DFT results

compound	symmetry	method	energy of mixing from AuAlS2 and AuAlSe2 in the R-3m structure [meV/atom]
Au₃Al₃SeS₅	Cm	PBEsol+D3(BJ)	5.304